First-principles data

## gaseous RhCp(CO)(thf)⁺, doublet, cation of: carbonyl(cyclopentadienyl)(tetrahydrofuran)rhodium
ωB97X-D3(BJ) results
Hirshfeld Nα − Nβ for the carbonyl ligand: 0.05
Hirshfeld spin population on the tetrahydrofuran ligand: 0.04